Calculated properties

| crystal | symmetry | case | theory | result | expt. |
|---|---|---|---|---|---|
| ThHf2Fe9 | P63/mmc | (10-12) surface | r2SCAN | surface energy per unit area 2.4 J/m² | - |
| orthorhombic CsTiF₃ | Cmcm | - | r2SCAN | V/N 18 Å³ per atom | - |
| triclinic ScTaO₃(SO₄) | P1 | - | r²SCAN+rVV10 | D_calc 5.10 g/cm³; cohesive energy per atom 6.23 eV per atom | - |
| triclinic La₂BiNiO₆ | P-1 | - | r²SCAN+U+rVV10 | D_calc 7.67 g/cm³ | - |
| Cu2NiAlSe4 | I-4 | - | r2SCAN | D_calc 5.26 g/cm³; energy relative to competing phases 37 meV/atom; cohesive energy per atom 3.75 eV per atom; density of states at the Fermi level 0.26 per eV per atom | - |
| monoclinic SiTe₂ | P2₁/c | without spin polarization | r²SCAN+rVV10 | theoretical Eg (direct) 1.40 eV | - |
| orthorhombic LiAlH₄ | Pbcn | - | r2SCAN | D_calc 1.31 g/cm³; energy relative to competing phases 37 meV/atom; cohesive energy per atom 2.61 eV per atom | LiAlH4 (P21/c): cohesive energy = 1472.7 kJ/mol (298.15 K, atomisation enthalpy at 298 K); LiAlH4 (phase not stated): density = 0.917 g/cm³ (298 K, monoclinic) |
| Zr2TiO6 | P21/c | - | r2SCAN | theoretical band-gap energy 3.3 eV | - |
| (110)-oriented orthorhombic CoPd₅Si₂ surface | Pmn2₁ | - | r2SCAN | surface energy per unit area 1.5 J/m² | - |
| Ca3NbO5 | P21/c | - | r2SCAN | D_calc 4.09 g/cm³; cohesive energy per atom 6.07 eV per atom | - |
| CuAlTeSe | Cc | - | HSE06 | theoretical Eg (direct) 2.17 eV | - |
| Sr3VO5 | P4/ncc | - | r²SCAN+U | D_calc 4.67 g/cm³; energy relative to competing phases 31 meV/atom | - |